| Compound | Space group | System | Theory | Remark | Result |
|---|---|---|---|---|---|
| In3AlP3Sb | R3m | +2.25% shear strain between [0001] and [11-20] | r2SCAN | - | energy relative to the unstrained cell 1.188 meV/atom; shear stress 0.637 GPa |
| SrHgSn | #186 | - | PET-OMat-S (machine-learned potential) | without LO-TO splitting | highest zone-center phonon 127 cm-1 |